Computed values

| crystal | space group | case | theory | remark | result | observed |
|---|---|---|---|---|---|---|
| Sn3PbF4Br4 | Cm | - | rVV10 | - | mean distance from Sn to its 3 nearest neighbours 2.345 Å; mean distance from Pb to its 3 nearest neighbours 2.506 Å | - |
| Sc3InB4 | Pmmm | - | r²SCAN | - | density of states within about 0.2 eV of the Fermi level 0.350 states/eV per atom | - |
| Ca2NbN3 | C2/c | - | DFT-LDA | - | mean electron effective mass 0.47 m_e | - |
| Hf4Mn | I4/m | on the lattice of Ta4Mn | r²SCAN | without LO-TO splitting | highest zone-center phonon frequency 258 cm-1 | - |
| ordered InP0.5Sb0.5 | I-42d | - | MACE-MPA-0 (machine-learned potential) | - | elastic Debye temperature 206.3 K | - |
| AlCl3 (aluminum chloride) | R-3 | at 6 GPa | optB88-vdW | without LO-TO splitting | highest zone-center phonon frequency 457 cm-1 | - |
| TaPtAl | F-43m | -2.4% uniaxial strain along [110] | DFT-LDA | - | energy relative to the unstrained cell 7.463 meV/atom; uniaxial stress, positive in tension -5.448 GPa | - |
| Ti3Co6Ni2Pt | C2/m | - | EAM (force field) | - | bulk modulus 157 GPa | - |
| ZrTiSi | P-62m | - | GGA-PBEsol | - | density of states within about 0.2 eV of the Fermi level 0.665 states/eV per atom; shear modulus (Hill average) 88.11 GPa; Young's modulus (Hill average) 220.2 GPa; elastic constant C11 266.0 GPa; elastic constant C12 76.87 GPa; elastic constant C13 108.9 GPa | - |
| Sc4As3Te | Cmmm | - | r²SCAN | - | phonon-limited resistivity at 300 K 18.9 μΩ cm | - |
| ordered Si0.5Sn0.25Ge0.25 | Cc | +1% uniaxial strain along [001] | MS-PBEl | - | volume 24.3 Å³/atom | - |
| ZrSn2 | Fddd | - | GGA-PBEsol | - | electron-phonon coupling constant λ 0.260; electrons' mean free path at 300 K 12.78 nm | - |
| TaWGe2Si2 | Cmmm | - | WC | - | formation energy -0.27 eV/atom | - |
| K5AuO2S | P4/mmm | - | HSE | - | formation energy -1.06 eV/atom | - |
| K2YBiS4 | P2/m | +1.5% uniaxial strain along [100] | r²SCAN | - | calculated smallest direct gap 2.656 eV | - |
| Pb3Sn2ZnTe6 | C2/m | - | HSE | - | calculated smallest direct gap 0.791 eV | - |
| LuRhPtAu | Pmmm | on the lattice of ScRhPtAu | GGA-PBEsol | - | lowest optical phonon at the zone centre (negative if imaginary) 116.1 cm⁻¹ | - |
| MgP2O6 | P-31m | on the lattice of MgAs2O6 | HSE06+BSE | - | binding energy of the lowest direct exciton 0.588 eV; energy of the lowest bright exciton 5.448 eV; refractive index at 589 nm with excitons 1.807 | unstrained MgP2O6 (amorphous): refractive index 1.4974 (at 546.1 nm) |
| Ba2CuAgCd2S5 | Cm | +2.25% biaxial strain in the (001) plane | GGA-PBEsol | - | volume 23.2 Å³/atom | - |
| Ag2ZnGeS2Se2 | Fmm2 | - | AM05 | - | volume 22.8 Å³/atom | - |
| Ca2PtH4 | I4/mmm | - | PET-OMat-S (machine-learned potential) | - | shear modulus (Hill average) 32.43 GPa; Young's modulus (Hill average) 80.40 GPa; elastic constant C11 105.5 GPa; elastic constant C12 25.24 GPa; elastic constant C13 24.05 GPa; elastic constant C33 105.8 GPa | - |
| MoWSe4 | P-6m2 | - | SevenNet-l3i5 (machine-learned potential) | doubtful: it includes the strain energy of another functional's geometry | formation energy -0.62 eV/atom | - |
| B4N2AsP | Pm | - | HSE | doubtful | calculated smallest direct gap 1.067 eV | - |
| ordered Mg0.4Hg0.6Te | I-4m2 | - | SevenNet-l3i5 (machine-learned potential) | - | volume 36.2 Å³/atom | - |
| wurtzite BeO | P63mc | - | PET-OMAD-S (machine-learned potential) | - | mean lattice thermal conductivity at 300 K 330.0 W/(m K); lattice thermal conductivity across the c axis at 300 K 330.3 W/(m K); lattice thermal conductivity along the c axis at 300 K 329.3 W/(m K); mean lattice thermal conductivity at 300 K with a single isotope of each element 336.6 W/(m K) | thermal conductivity 2.2 W/(cm K), or 220 W/(m K) (ceramic, 99.5% BeO), thermal conductivity 370 W/(m K) (bromellite, in the basal plane), thermal conductivity 272 W/(m K) (300 K, 99.5% BeO) |
| CuSnAs | P63mc | - | HSE | - | formation energy 0.10 eV/atom | - |
| ordered Sc0.5Al0.5N | P3m1 | -1.6% biaxial strain in the (0001) plane | PET-OMAD-S (machine-learned potential) | - | mean lattice thermal conductivity at 300 K 66.12 W/(m K); lattice thermal conductivity across the c axis at 300 K 79.64 W/(m K); lattice thermal conductivity along the c axis at 300 K 39.08 W/(m K); mean lattice thermal conductivity at 300 K with a single isotope of each element 66.17 W/(m K) | - |
| BaPb3SbSe2Br | Immm | - | HSE | - | formation energy -0.82 eV/atom | - |
| SrCd2Al3 | P6/mmm | - | GGA-PBEsol | without LO-TO splitting | highest zone-center phonon frequency 313 cm-1 | - |
| MgHfIrAl | F-43m | - | GGA-PBEsol | - | volume 16.1 Å³/atom | - |
| NiPtAl2 | P4/mmm | +1.6% uniaxial strain along [001], other dimensions held | r²SCAN | - | density of states within about 0.2 eV of the Fermi level 0.423 states/eV per atom; mean Fermi velocity 6.503 10⁵ m/s; energy relative to the unstrained cell 2.438 meV/atom; uniaxial stress, positive in tension 3.556 GPa | - |
| antiperovskite Ni3ZnC | - | - | HISS | - | volume 10.2 Å³/atom | - |